Simulation summary

Compound & Theory & Eckart tunneling factor at the highest transition state (100 °C) & Eckart tunneling factor at the highest transition state (200 °C) & Eckart tunneling factor at the highest transition state (300 °C) & Eckart tunneling factor at the highest transition state (400 °C) \\
\hline
gas-phase reaction between SiH2Cl2 and CH3 yielding SiH2Cl and CH3Cl by abstraction & ωB97M-V//ωB97X-D3(BJ) & 1.1 & 1.1 & 1.1 & 1 \\